{"compound": "Li3AlGa2O6", "space_group": "Cm, #8", "system": "(0 1 0) surface, 13.8 Å thick film", "method": "MACE-MPA-0 (machine-learned potential)", "surface energy γ [J m⁻²]": 0.7}
{"compound": "Ba2In", "space_group": "Pnma, #62", "system": "(0 1 0) surface, 8.8 Å thick film", "method": "LDA", "remark": "doubtful: it includes the strain energy of another functional's geometry", "surface energy γ [J m⁻²]": 0.5}
{"compound": "ordered Cd0.6Hg0.4S0.2Te0.8", "space_group": "R3m, #160", "system": "(11-20) surface, 9.0 Å thick film", "method": "r2SCAN", "surface energy γ [J m⁻²]": 0.2}
{"compound": "WSnS3Se", "space_group": "Imm2, #44", "system": "(1 1 0) surface, 5.1 Å thick film", "method": "LDA", "remark": "doubtful: it includes the strain energy of another functional's geometry", "surface energy γ [J m⁻²]": 0.4}
{"compound": "Y2SSeH2", "space_group": "P-3m1, #164", "system": "(11-20) surface, 3.8 Å thick film", "method": "PBEsol", "surface energy γ [J m⁻²]": 0.9}
{"compound": "Ca2LaCu4Ga2", "space_group": "C2/m, #12", "system": "(0 0 1) surface, 16.1 Å thick film", "method": "vdW-DF-C09", "remark": "doubtful: it includes the strain energy of another functional's geometry", "surface energy γ [J m⁻²]": 1.2}
{"compound": "TaW5", "space_group": "C2/m, #12", "system": "(1 0 0) surface, 14.3 Å thick film", "method": "PBEsol", "surface energy γ [J m⁻²]": 4.4}
{"compound": "TiW2", "space_group": "I4/mmm, #139", "system": "(1 1 0) surface, 11.1 Å thick film", "method": "EAM (force field)", "surface energy γ [J m⁻²]": 2.1}
{"compound": "Y2SiS", "space_group": "I41/amd, #141", "system": "(0 0 1) surface, 11.3 Å thick film", "method": "optB88-vdW", "remark": "doubtful: it includes the strain energy of another functional's geometry", "surface energy γ [J m⁻²]": 0.9}
{"compound": "TaRu3", "space_group": "R-3m, #166", "system": "(0001) surface, 8.8 Å thick film", "method": "PBEsol", "surface energy γ [J m⁻²]": 2.6}
{"compound": "Mn2Ag2AsS6", "space_group": "C2/m, #12", "system": "(1 1 0) surface, 15.2 Å thick film", "method": "HSE06", "remark": "not the ground state; doubtful: it includes the strain energy of another functional's geometry", "surface energy γ [J m⁻²]": 0.2}
{"compound": "Sc3Pd2Ni", "space_group": "P-3m1, #164", "system": "(10-10) surface, 11.8 Å thick film", "method": "SG4", "remark": "doubtful: it includes the strain energy of another functional's geometry", "surface energy γ [J m⁻²]": 1.6}
{"compound": "RhCo3Ni2", "space_group": "P3m1, #156", "system": "(11-20) surface, 5.1 Å thick film", "method": "HSE06", "remark": "doubtful: it includes the strain energy of another functional's geometry", "surface energy γ [J m⁻²]": 1.8}
{"compound": "Ag5Cu", "space_group": "Cm", "system": "(010) surface, 8.5 Å film", "method": "N12", "remark": "doubtful: it includes the strain energy of another functional's geometry", "surface energy γ [J m⁻²]": 1.1}
{"compound": "Hg2ZnSeTe2", "space_group": "Cm", "system": "(010) surface, 4.4 Å film", "method": "MS1", "remark": "doubtful: it includes the strain energy of another functional's geometry", "surface energy γ [J m⁻²]": 0.1}
{"compound": "CaCoMnGe2", "space_group": "I-4m2", "system": "(100) surface, 3.9 Å film", "method": "PET-OMat-S (machine-learned potential)", "surface energy γ [J m⁻²]": 1.2}
{"compound": "CuGe2P3", "space_group": "Imm2, #44", "system": "(0 1 0) surface, 11.3 Å thick film", "method": "PBEsol", "surface energy γ [J m⁻²]": 0.9}
{"compound": "AuCu", "space_group": "Pm-3m", "system": "(110) surface, 8.6 Å film", "method": "LDA", "remark": "doubtful: it includes the strain energy of another functional's geometry", "surface energy γ [J m⁻²]": 1.4}
{"compound": "HfAu5", "space_group": "C2/m, #12", "system": "(0 1 0) surface, 7.9 Å thick film", "method": "PET-OMAD-S (machine-learned potential)", "surface energy γ [J m⁻²]": 1.6}
{"compound": "ZrCuGe", "space_group": "P4/nmm", "system": "(001) surface, 13.3 Å film", "method": "PBEsol", "surface energy γ [J m⁻²]": 2.1}
{"compound": "HoAu2", "space_group": "I4/mmm", "system": "(100) surface, 3.7 Å film", "method": "PBEsol", "surface energy γ [J m⁻²]": 1.3}
{"compound": "MgCdZnTe3", "space_group": "Cm", "system": "(010) surface, 6.7 Å film", "method": "PET-OMat-S (machine-learned potential)", "surface energy γ [J m⁻²]": 0.3}
{"compound": "Ge3O4", "space_group": "Pbam, #55", "system": "(0 1 0) surface, 8.4 Å thick film", "method": "PBEsol", "surface energy γ [J m⁻²]": 0.4}
{"compound": "BaCuSb", "space_group": "P63/mmc, #194", "system": "(11-20) surface, 6.8 Å thick film", "method": "r2SCAN+D3(BJ)", "surface energy γ [J m⁻²]": 0.9}